PET-OMAD-S (machine-learned potential) predicts that CsKClI (P4/mmm) has an enthalpy of mixing ΔH_mix from the P4/mmm end members K2ClI and Cs2ClI of 38.44 meV atom⁻¹.